Computed values

amorphous In-Ga-Zn oxide (In:Ga:Zn = 4:1:1), O atom (neighbours In at 2.08 Å (which has 6 O), In at 2.12 Å (5 O), In at 2.13 Å (5 O)), defect-free, quenched sample 3, 1 eV broadening, energy scale calibrated to ZnO's measured peak; LAK with a full core hole on r²SCAN geometries (remark: not checked against measurements; a learned potential made the glass); O K-edge absorption cross section at the 1st of 3 peaks: 0.94 Mb; maximum cross-section σ_max of O K-edge absorption peak 2 of 3: 0.64 Mb; O K-edge XAS peak height (absolute cross section, 3rd of 3 peaks): 0.40 Mb
β-Si3N4(0001) with 6.0 NH2 and 6.0 NH per nm², band of the scissor of NH2 bonded to Si (6 modes per cell) at the reacting site before the step N-MoF5* + NH3 → N-MoF4(NH2)* + HF (earlier: MoF6 binds at N-H and loses F as HF; one surface proton had also moved), 1.5 nm² cell; DFT (PBEsol) (remark: such values missed their lab check in r2SCAN+rVV10); harmonic band position averaged over modes with intensities as weights: 1463 cm^-1
ZnInGaO4 (R3m), Au on Ga's site, ordered model, neutral, 1e20 defects/cm³, averaged over directions; PBEsol (partly with r²SCAN force constants) + T-matrix and Boltzmann transport (remark: the same calculation in r2SCAN missed its lab check; the real, disordered material conducts heat much less well); κ_lat at room temperature with the defects modeled as pure mass disorder: 19.7 W/(m K); lattice thermal conductivity κL at room temperature including only the force-constant perturbation of the defect: 19.2 W/(m K)
gaseous AlC8H20N, the monomer of Al2(NEt2)2(tBu)2H2, from the crystal with space group P21/c, 2 formula units per primitive cell, hypothetical packing copied from the Ga analogue; rev-vdW-DF2; permanent electric dipole moment (μ): 1.05 D
rocksalt AlN co-doped with 2.08% Mg on the cation sublattice and 2.08% O on the anion sublattice, stress-free, one quasi-random Al47MgN47O cell; r²SCAN+rVV10; effective CN of O: 5.9; mean bond length around O: 2.070 angstrom
MoCl5/C54-TiSi2(001) adsorption system with a bare substrate, coverage 0.64 per nm², intact; optB88-vdW (remark: the thin slab distorts; the surface is metastable, as it has a lower form; at best metastable, as a reacted form is lower in r2SCAN+rVV10); shortest Cl(adsorbate)-Ti(surface) bond length: 2.35 angstrom
gaseous CH2SiH3, name: silylmethyl radical; ωB97M-V without VV10//ωB97X-D3(BJ); net dipole moment: 0.67 D
amorphous InGaZnO_x (In/Ga/Zn molar ratio 5/1/6), Zn atom (neighbours O at 1.93, 1.96, 2.16 and 2.30 Å; H at 1.65 Å; nearest metal Zn at 2.95 Å; 1.65 Å from the defect) at an O vacancy holding two H (charge +2; as one H on metal and a hydroxyl; the missing O was bonded to 1 In and 3 Zn; nearest metals Zn at 1.8 Å, In at 2.0 Å, Zn at 2.4 Å, Zn at 2.4 Å and In at 3.6 Å); LAK on r²SCAN geometries (remark: such values missed their lab check; a learned potential made the glass; includes a lasting rearrangement of the glass); zinc-67 quadrupolar coupling C_Q: -21.5 MHz; electric field gradient asymmetry parameter: 0.31